Simulation summary

amorphous InGaZnO4 (cooled at 3 K/ps), O atom (bonded to 1 In, 1 Ga and 1 Zn at 1.80 to 2.02 Å), defect-free, quenched sample 5
functional: r2SCAN with semicore states
remark: such values missed their lab check; a learned potential made the glass
quadrupole coupling C_Q of ¹⁷O: 5.48 MHz

OH-terminated amorphous SiO2 (4.1 OH nm⁻²), reaction Ru(C6H6)(chd) → Ru(C6H6)* + chd (Ru(C6H6)(chd) = (benzene)(1,3-cyclohexadiene)ruthenium) at a full inhibitor layer of acetic acid (bound by AcOH + OH* → C2H3O2* + H2O; 3.4 per nm²), at a gas pressure of 10 Pa, in a 1.45 nm² simulation cell
functional: transition-state theory on r2SCAN+rVV10
remark: not checked against measurements; from a constrained structure, not a true saddle; one patch of a glass that a learned potential made; the constraint may raise the top; the products lie above the transition state; the separated products may be too high; the slab has a lower form; with estimated vibrations
log10 of the net rate per site in s⁻¹, ignoring competing reactions (150 °C): -28.7
log10 of the net rate per site in s⁻¹, ignoring competing reactions (250 °C): -22.8
log10 of the net rate per site in s⁻¹, ignoring competing reactions (350 °C): -19.2